{"formula": "amorphous SiO2 after drying, with 1.4 free OH/nm² and exposed, strained Si centers", "case": "Si atom (in H5Si2; bonded to 2 H and Si, and to O of the surface) of reacted Si2H6 (split into H5Si2 (on O) and H (on Si)), surface coverage 0.69 nm⁻²", "xc": "PBEsol ΔSCF on r2SCAN+rVV10 geometries", "remark": "not checked against measurements; one small patch, and a learned potential made the glass; the surface is metastable, as it has a lower form; other products may be lower", "core-level Si 2p3/2 binding-energy shift (relative to Si bonded to 3 H and Si in gaseous Si2H6) [eV]": 0.01}
{"formula": "beta-Si3N4 (0001) (clean surface)", "case": "Si atom (bonded to 3 C and N) of intact adsorbed SiMe3(NMe2), surface coverage 0.67 nm⁻²", "xc": "r2SCAN ΔSCF on r2SCAN+rVV10 geometries", "remark": "not checked against measurements; the surface is metastable, as it has a lower form; at best metastable, as a reacted form is lower", "core-level Si 2p3/2 binding-energy shift (relative to Si bonded to N and 3 C in gaseous SiMe3(NMe2)) [eV]": 1.16, "initial-state part of the Si 2p3/2 shift (relative to Si bonded to N and 3 C in gaseous SiMe3(NMe2)) [eV]": 2.23, "final-state (screening) part of the Si 2p3/2 shift (relative to Si bonded to N and 3 C in gaseous SiMe3(NMe2)) [eV]": -1.07}